DFT results

rutile GeO2 (P42/mnm), Tc on Ge's site, charge +1, spin 1, about C2h symmetry, nucleus: O with 1 Tc at 1.91 Å and 2 Ge at 1.91 to 1.95 Å, 1.91 Å from the atom with the most spin, mean of 2 alike by DD-PBE0 on HSE06 geometries (remark: the ground state is unsure) -> a_iso(¹⁷O) 0.52 MHz, ¹⁷O anisotropic HFCC A_aniso (A∥ = A_iso + 2A_aniso) 1.88 MHz, quadrupolar coupling constant χ of oxygen-17 4.28 MHz, Voronoi spin population of the atom 0.050 electrons
amorphous gallium zinc oxide with an atomic Ga:Zn ratio of 1:2, Ga atom (neighbours O at 1.82, 1.83, 1.85 and 1.85 Å; nearest metal Zn at 2.74 Å; 4.88 Å from the defect) at an O vacancy holding one H (charge 0; as H on metal; the missing O was bonded to 2 Ga and 1 Zn; nearest metals Zn at 1.6 Å, Ga at 1.9 Å, Ga at 2.1 Å, Zn at 3.1 Å and Zn at 3.5 Å) by HSE06 on r2SCAN geometries (remark: not checked against measurements; a learned potential made the glass; this method's Ga and In couplings were 30 to 70% too small in two measured radicals; the isotropic part lacks core polarization; this form is never the stable one in HSE06) -> isotropic hyperfine coupling a_iso of gallium-69 45.9 MHz, principal hyperfine parameter Aii(⁶⁹Ga), smallest by absolute value 41.9 MHz, principal ⁶⁹Ga hyperfine coupling constant of intermediate magnitude 42.2 MHz, principal ⁶⁹Ga HFCC (largest in magnitude) 53.6 MHz
(NH2 + H)/GaN(10-10) at a coverage of one NH2 on each surface Ga and one H on each surface N, reaction N-GaMe2* + N → N-GaMe(CH2)* + NH (hydrogen abstraction by a radical; following N-H* + GaMe3 → N-GaMe2* + CH4; the grafted Ga is bonded to one N and one NH2 of the surface), periodic cell with a 0.99 nm² cross section by rev-vdW-DF2//r2SCAN+rVV10 (remark: not checked against measurements) -> net energy change from isolated reactants to isolated products 0.75 eV, reaction energy from isolated reactants to adsorbed products (before desorption) 0.53 eV, desorption energy E_des of the gaseous product 0.22 eV
monoclinic Ga2O3, Mo replacing Ga, Ga site, CN = 6 (O), d_avg = 2.00 Å, M = 1 μB (q = +2), 2 μB (q = +1) by r2SCAN (remark: this method missed its lab check) -> (2+/1+) double donor level above the valence band 1.41 eV, (2+/1+) double donor level below the conduction band 1.61 eV
reaction Ru(MeCp)2* → Ru(cyclo[C(CH2)CHCHCHCH])(MeCp)* + H* on Ru(0001) precovered with 1.3 (MeCp) per nm², simulation cell of 1.59 nm² in the surface plane by rev-vdW-DF2 (remark: this method missed its lab check on clean surfaces' barriers; any barrier to entering the layer is left out) -> transition-state level on the energy profile, with the gas-phase reactant as zero -0.36 eV
α-cristobalite SiO2(101) surface with 4.9 single silanol groups per nm², band of the skeletal bend at N bonded to two C and Hf (mixed with the Hf-N stretch of N bonded to two C and Hf; one mode per cell) at the reacting site after the step Hf-O-H* + Hf(NMe2)4 → Hf-O-Hf(NMe2)3* + HNMe2 (earlier: HfCl4 binds at O-H and loses Cl as HCl, then H2O replaces the grafted group's Cl with OH, releasing HCl (three times)), lateral cell size 1.6 nm² by r2SCAN+rVV10 (remark: such values missed their lab check in r2SCAN+rVV10; the product may have lower forms) -> ω_harm 490 cm^-1, harmonic wavenumber after deuteration (H → D) 428 cm^-1
non-crystalline W36Si24C40, from a melt-quench simulation by r2SCAN on PBEsol geometries (remark: some light atoms bonded to each other; a learned potential made the glass) -> rough W-derived fraction of the atom-projected DOS at the Fermi level 82 %, rough Si-derived fraction of the atom-projected DOS at the Fermi level 7 %, rough C-derived fraction of the atom-projected DOS at the Fermi level 12 %
Me-amd adsorbed on Si-terminated NiSi2(111) precovered with 5.2 Cl per nm², 1.15 nm² cell, Me-amd: N,N'-dimethylacetamidinate by rev-vdW-DF2 -> shortest N-Si distance (adsorbate N, surface Si) 1.84 Å, maximum C–N bond distance in the adsorbate 1.48 Å, carbon–carbon bond length in the adsorbate 1.50 Å
bixbyite In2O3 (Ia-3), Ga on In's site next to N on O's site, charge +3, spin 1, on the In site with 6 O at a mean 2.19 Å, about C1 symmetry, nucleus: In with 5 O at 2.08 to 2.17 Å, 2.9 Å from the atom with the most spin by r2SCAN on HSE06 geometries (remark: the ground state is unsure; the isotropic part lacks core polarization) -> ¹¹⁵In isotropic hyperfine constant -22.0 MHz, ¹¹⁵In anisotropic HF coupling A_aniso (A∥ = A_iso + 2A_aniso) 2.26 MHz
SiO2 on the polar faces of 4H-SiC, C atom (bonded to 4 Si at 1.91 to 1.94 Å; 3.1 Å from the defect's centre; 0.5 Å into the 4H-SiC from the interface at the C face (000-1) of 4H-SiC) at a C dangling bond (backed by three Si) with N in place of the C (charge 0; 0.9 Å into the 4H-SiC from the interface at the C face (000-1) of 4H-SiC) in a stack by HSE06 ΔSCF (remark: atoms' shifts narrowly missed their lab check; one small model of the interface) -> defect-induced shift in the C 1s binding energy of the same atom 0.11 eV
amorphous gallium zinc oxide with an atomic Ga:Zn ratio of 5:1, O atom (neighbours Ga at 1.80 Å (which has 4 O), Ga at 1.85 Å (5 O), Ga at 1.88 Å (5 O)), quenched, defect-free, sample ID 4, 1 eV broadening applied, energy calibrant: measured ZnO peak by r2SCAN with half a core hole (remark: such values missed their lab check; a learned potential made the glass) -> photon energy at which the O K-edge absorption cross section first reaches 0.25 Mb 532.96 eV, E_centroid (O K-edge XAS, 528–548 eV) 540.03 eV, energy of the 1st of 4 peaks in the oxygen K-edge X-ray absorption spectrum 534.8 eV, photon energy of O K-edge absorption peak 2 of 4 538.3 eV, oxygen K-edge NEXAFS peak position (3rd peak out of 4) 540.6 eV, X-ray absorption peak energy Ep (O K edge, 4th of 4 peaks) 545.5 eV
GaAs(100)-(2×2), ending in As-S pairs, recoil ejection of S from the surface, kick along the outward normal to the S atom, which has 2 S-Ga and 1 S-As bonds to the surface and lies 0.35 Å below the highest atom, 1.28 nm² cell at 0 K, one trajectory after a recoil of 7.263 eV by r2SCAN molecular dynamics -> local magnetic moment in the atomic spheres of the S at 8.2 fs 0.00 μ_B, local magnetic moment in the atomic spheres of the S at 17.11 fs 0.00 μ_B, local magnetic moment in the atomic spheres of the S at 25.59 fs 0.00 μ_B, local magnetic moment in the atomic spheres of the S at 37.97 fs 0.06 μ_B, local magnetic moment in the atomic spheres of the S at 53.56 fs 0.87 μ_B, local magnetic moment in the atomic spheres of the S at 71.24 fs 0.96 μ_B